Simulation summary

- PdSeS (S content 50%) (space group No. 84), random mixed crystal: r²SCAN formation energy from the elements -0.4 eV/atom
- La2Sb0.25Bi0.75 (space group No. 139), random mixed crystal: r2SCAN+rVV10 formation energy from the elements -1.0 eV/atom
- Ta2VC2 (space group No. 12): r²SCAN formation energy from the elements -0.6 eV/atom
- BaSrPdCu (space group No. 160): r2SCAN+rVV10 formation energy from the elements -0.3 eV/atom
- Sc5Ge1.5Ga1.5 (space group No. 193), random mixed crystal: r²SCAN formation energy from the elements -0.8 eV/atom
- LaV0.75As0.25O4 (space group P21/c), random alloy: r²SCAN formation energy from the elements -3.1 eV/atom
- TiHf (Hf content 75%) (space group No. 194), random mixed crystal: r²SCAN formation energy from the elements 0.0 eV/atom
- Ba2BiInS5 (space group No. 36): r2SCAN+rVV10 formation energy from the elements -1.5 eV/atom
- Lu0.75Sc0.25VO4 (space group No. 141), random mixed crystal: r²SCAN formation energy from the elements -3.2 eV/atom
- Sn0.758Zr0.242Se2 (space group No. 164), random mixed crystal: r2SCAN+rVV10 formation energy from the elements -0.7 eV/atom
- Ba6Mg7F26 (space group No. 71): r²SCAN formation energy from the elements -4.0 eV/atom
- W0.5V0.5 (space group No. 229), random mixed crystal: r²SCAN formation energy from the elements -0.1 eV/atom